H loss from adsorbed SiH4 to give SiH3* and H* on Co/Si-terminated CoSi(100) with 20.5 atoms/nm² of predeposited Co, surface cell area 1.17 nm²; RPBE//rev-vdW-DF2 (remark: not checked against measurements; it may split as it lands; an adsorbed state may be short-lived); energy change of the surface reaction, each species adsorbed on its own -0.92 eV
dissociative electron ionisation of an isolated TaCl3(OH) molecule into TaCl2(OH)⁺, atomic chlorine and 2 outgoing electrons; B2GP-PLYP-D3(BJ)//ωB97X-D3(BJ) (remark: not checked against measurements); thermochemical threshold at 0 K 11.40 eV